Calculated properties

ordered Sn0.25Si0.25Ge0.5 [Imm2, No. 44] | r2SCAN | enthalpy of formation: 0.08 eV atom⁻¹
NiCo2Si6 [P-3m1, No. 164], V_Co^{0}, 36 atoms per supercell | PBEsol | mean density of states in a window of roughly ±0.4 eV centred on EF: 0.232 states/eV per atom
fcc ruthenium, N_i^{0}, 27 atoms per supercell, pure elements as reference | PBE | E_form: 0.57 eV
Ge3N4 (germanium nitride) [I-43d, No. 220], O_N, substituted fraction x = 1/16 | PBE (remark: doubtful: it includes the strain energy of another functional's geometry) | substitution energy E_sub: -0.71 eV